Calculated properties

Sc2Al3Ge2 (space group C2/m), (100) surface, 9.6 Å film by GGA-PBEsol → work function 4.0 eV
Ru$_{2}$Si (space group Pnma), Ag$_{Si}$ defect, 1 in 8 by r²SCAN → density of states within about 0.4 eV of the Fermi level 0.859 states/eV per atom
SrCuBiS$_{3}$(010) (space group P2$_{1}$/m), 5.9 Å film by vdW-DF2 → electron affinity 4.1 eV
Hf3Ta2S5Se5 (space group P3m1), As substituting for S (site 1 of 5), 1 in 15 by r2SCAN+D3(BJ) → density of states within about 0.4 eV of the Fermi level 0.300 states/eV per atom